| formula | space group | theory | result |
|---|---|---|---|
| double perovskite TaLuCa2O6 | - | DFT (r2SCAN) | electron density of states mass 1.0 m_e; effective density of conduction states at 300 K 2.7e+19 per cm³; distance to the next conduction band 0.07 eV; hole mass 2.2 m_e; hole density of states mass 3.8 m_e; effective density of valence states at 300 K 1.8e+20 per cm³ |
| gunningite (ZnSO4·H2O) | - | DFT (r2SCAN) | electron density of states mass 0.50 m_e; effective density of conduction states at 300 K 8.9e+18 per cm³; distance to the next conduction band 2.05 eV; hole mass 2.4 m_e; hole density of states mass 3.0 m_e; effective density of valence states at 300 K 1.3e+20 per cm³ |
| CrRbP2O5S2 | C2, No. 5 | DFT (r2SCAN) | electron density of states mass 7.2 m_e; effective density of conduction states at 300 K 4.9e+20 per cm³; distance to the next conduction band of its spin 0.47 eV; distance to the conduction bottom of the other spin 0.83 eV; hole mass 4.7 m_e; hole density of states mass 5.6 m_e |
| KMgN2H3 | Pnma, No. 62 | DFT (r2SCAN) | electron density of states mass 0.42 m_e; effective density of conduction states at 300 K 6.9e+18 per cm³; distance to the next conduction band 1.19 eV; hole mass 1.9 m_e; hole density of states mass 5.8 m_e; effective density of valence states at 300 K 3.5e+20 per cm³ |
| Y2Cu2O5 | C2/m | DFT (r2SCAN) | electron density of states mass 9.7 m_e; effective density of conduction states at 300 K 7.6e+20 per cm³; distance to the next conduction band of its spin 0.84 eV; hole mass 1.0 m_e; hole density of states mass 3.4 m_e; effective density of valence states at 300 K 1.6e+20 per cm³ |
| LiKCN2 | P2/c, No. 13 | DFT (r2SCAN) | electron density of states mass 0.96 m_e; effective density of conduction states at 300 K 2.4e+19 per cm³; distance to the next conduction band 0.32 eV; hole mass 2.1 m_e; hole density of states mass 4.0 m_e; effective density of valence states at 300 K 2e+20 per cm³ |
| MnInO3 | P63/mmc | r2SCAN+U | electron density of states mass 0.79 m_e; effective density of conduction states at 300 K 1.7e+19 per cm³; distance to the next conduction band of its spin 0.11 eV; hole mass 1.0 m_e; hole density of states mass 2.8 m_e; effective density of valence states at 300 K 1.2e+20 per cm³ |
| rubidium sodium platinum chloride RbNaPtCl6 | P312, No. 149 | r2SCAN+rVV10 | electron density of states mass 12 m_e; effective density of conduction states at 300 K 1e+21 per cm³; distance to the next conduction band 0.03 eV; hole mass 6.2 m_e; hole density of states mass 13 m_e; effective density of valence states at 300 K 1.2e+21 per cm³ |
| CoSO4 | Pnma, No. 62 | r2SCAN+U | electron density of states mass 39 m_e; effective density of conduction states at 300 K 6.2e+21 per cm³; distance to the next conduction band of its spin 0.00 eV; hole mass 7.9 m_e; hole density of states mass 15 m_e; effective density of valence states at 300 K 1.5e+21 per cm³ |
| strontium lanthanum protactinium nitride Sr2La3PaN6 | C2/m, No. 12 | DFT (r2SCAN) | electron density of states mass 1.2 m_e; effective density of conduction states at 300 K 3.5e+19 per cm³; distance to the next conduction band 0.66 eV; hole mass 1.1 m_e; hole density of states mass 3.0 m_e; effective density of valence states at 300 K 1.3e+20 per cm³ |
| C13H8ClNO3 | P-1, No. 2 | r2SCAN+rVV10 | electron density of states mass 10 m_e; effective density of conduction states at 300 K 8e+20 per cm³; distance to the next conduction band 0.01 eV; hole mass 11 m_e; hole density of states mass 12 m_e; effective density of valence states at 300 K 9.9e+20 per cm³ |
| Sr2CN2F2 | P-3m1, No. 164 | DFT (r2SCAN) | electron density of states mass 0.63 m_e; effective density of conduction states at 300 K 1.2e+19 per cm³; distance to the next conduction band 1.49 eV; hole mass 16 m_e; hole density of states mass 24 m_e; effective density of valence states at 300 K 3e+21 per cm³ |
| SnK2As2Se6 | P-3, No. 147 | r2SCAN+rVV10 | electron density of states mass 0.48 m_e; effective density of conduction states at 300 K 8.5e+18 per cm³; distance to the next conduction band 1.31 eV; hole mass 1.5 m_e; hole density of states mass 6.1 m_e; effective density of valence states at 300 K 3.8e+20 per cm³ |
| erbium platinum fluoride ErPtF7 | P21/c, No. 14 | DFT (r2SCAN) | electron density of states mass 8.7 m_e; effective density of conduction states at 300 K 6.4e+20 per cm³; distance to the next conduction band 0.00 eV; hole mass 7.5 m_e; hole density of states mass 13 m_e; effective density of valence states at 300 K 1.2e+21 per cm³ |
| Cs2Pb(NO3)2Cl2 | I41/amd | DFT (r2SCAN) | electron density of states mass 9.5 m_e; effective density of conduction states at 300 K 7.4e+20 per cm³; distance to the next conduction band 0.00 eV; hole mass 0.41 m_e; hole density of states mass 1.3 m_e; effective density of valence states at 300 K 3.5e+19 per cm³ |
| NH3BH3 | Pmn21, No. 31 | r2SCAN+rVV10 | electron density of states mass 2.5 m_e; effective density of conduction states at 300 K 9.8e+19 per cm³; distance to the next conduction band 0.00 eV; hole mass 2.1 m_e; hole density of states mass 2.1 m_e; effective density of valence states at 300 K 7.9e+19 per cm³ |
| C11H12F2N4O3 | P21, No. 4 | r2SCAN+rVV10 | electron density of states mass 8.5 m_e; effective density of conduction states at 300 K 6.2e+20 per cm³; distance to the next conduction band 0.01 eV; hole mass 7.8 m_e; hole density of states mass 6.9 m_e; effective density of valence states at 300 K 4.5e+20 per cm³ |
| cesium copper bromide Cs3Cu2Br5 | Pnma, No. 62 | r2SCAN+rVV10 | electron density of states mass 0.36 m_e; effective density of conduction states at 300 K 5.4e+18 per cm³; distance to the next conduction band 0.78 eV; hole mass 45 m_e; hole density of states mass 17 m_e; effective density of valence states at 300 K 1.8e+21 per cm³ |
| BaGeSi | P213, No. 198 | DFT (r2SCAN) | electron density of states mass 2.1 m_e; effective density of conduction states at 300 K 7.8e+19 per cm³; distance to the next conduction band 0.40 eV; hole mass 0.24 m_e; hole density of states mass 0.79 m_e; effective density of valence states at 300 K 1.7e+19 per cm³ |
| C10H8O4 | P-1 | r2SCAN+rVV10 | electron density of states mass 8.2 m_e; effective density of conduction states at 300 K 5.8e+20 per cm³; distance to the next conduction band 0.17 eV; hole mass 9.2 m_e; hole density of states mass 9.4 m_e; effective density of valence states at 300 K 7.2e+20 per cm³ |
| magnesium tin selenide MgSnSe2 | R-3m, No. 166 | DFT (r2SCAN) | electron density of states mass 1.2 m_e; effective density of conduction states at 300 K 3.1e+19 per cm³; distance to the next conduction band 1.33 eV; hole mass 0.30 m_e; hole density of states mass 0.35 m_e; effective density of valence states at 300 K 5.3e+18 per cm³ |
| rubidium neptunium tantalum oxide RbNpTaO6 | Imma, No. 74 | DFT (r2SCAN) | electron density of states mass 3.6 m_e; effective density of conduction states at 300 K 1.7e+20 per cm³; distance to the next conduction band of its spin 0.00 eV; hole density of states mass 39 m_e; effective density of valence states at 300 K 6.1e+21 per cm³; distance to the next valence band of its spin 0.00 eV |
| CoAlF5 | C2/m | r2SCAN+U | electron density of states mass 40 m_e; effective density of conduction states at 300 K 6.4e+21 per cm³; distance to the next conduction band of its spin 0.82 eV; hole density of states mass 29 m_e; effective density of valence states at 300 K 4e+21 per cm³; distance to the next valence band of its spin 0.18 eV |
| C28H24N2O4S4 | P-1, No. 2 | r2SCAN+rVV10 | electron density of states mass 3.1 m_e; effective density of conduction states at 300 K 1.4e+20 per cm³; distance to the next conduction band 0.10 eV; hole mass 15 m_e; hole density of states mass 10 m_e; effective density of valence states at 300 K 8.3e+20 per cm³ |
| NaBaScSi2O7 | P21/m | DFT (r2SCAN) | electron density of states mass 0.57 m_e; effective density of conduction states at 300 K 1.1e+19 per cm³; distance to the next conduction band 0.15 eV; hole mass 2.9 m_e; hole density of states mass 4.5 m_e; effective density of valence states at 300 K 2.4e+20 per cm³ |
| C9H7ClF3NO4S | P-1 | r2SCAN+rVV10 | electron density of states mass 4.1 m_e; effective density of conduction states at 300 K 2.1e+20 per cm³; distance to the next conduction band 0.00 eV; hole mass 9.7 m_e; hole density of states mass 7.6 m_e; effective density of valence states at 300 K 5.2e+20 per cm³ |
| potassium neodymium telluride KNd3Te8 | P21/c, No. 14 | r2SCAN+rVV10 | electron density of states mass 0.71 m_e; effective density of conduction states at 300 K 1.5e+19 per cm³; distance to the next conduction band 0.00 eV; hole mass 0.31 m_e; hole density of states mass 2.2 m_e; effective density of valence states at 300 K 8.4e+19 per cm³ |
| GdTlSiSe4 | P21, No. 4 | r2SCAN+rVV10 | electron density of states mass 3.4 m_e; effective density of conduction states at 300 K 1.6e+20 per cm³; distance to the next conduction band of its spin 0.03 eV; hole mass 0.91 m_e; hole density of states mass 1.6 m_e; effective density of valence states at 300 K 5.2e+19 per cm³ |
| C16H12FeO2Se | P-1 | r2SCAN+rVV10 | electron density of states mass 5.5 m_e; effective density of conduction states at 300 K 3.3e+20 per cm³; distance to the next conduction band 0.22 eV; hole mass 5.5 m_e; hole density of states mass 9.1 m_e; effective density of valence states at 300 K 6.9e+20 per cm³ |
| lithium manganese palladium oxide Li4MnPdO6 | C2, No. 5 | r2SCAN+U | electron density of states mass 1.8 m_e; effective density of conduction states at 300 K 5.8e+19 per cm³; distance to the next conduction band of its spin 0.14 eV; distance to the conduction bottom of the other spin 0.16 eV; hole mass 3.5 m_e; hole density of states mass 2.9 m_e |
| MgCa2PoO6 | P21/c, No. 14 | DFT (r2SCAN) | electron density of states mass 0.75 m_e; effective density of conduction states at 300 K 1.6e+19 per cm³; distance to the next conduction band 0.61 eV; hole mass 6.1 m_e; hole density of states mass 8.2 m_e; effective density of valence states at 300 K 5.9e+20 per cm³ |
| potassium sodium nickel oxide KNa2NiO2 | P21/c, No. 14 | DFT (r2SCAN) | electron density of states mass 24 m_e; effective density of conduction states at 300 K 3e+21 per cm³; distance to the next conduction band of its spin 0.00 eV; hole mass 18 m_e; hole density of states mass 12 m_e; effective density of valence states at 300 K 1e+21 per cm³ |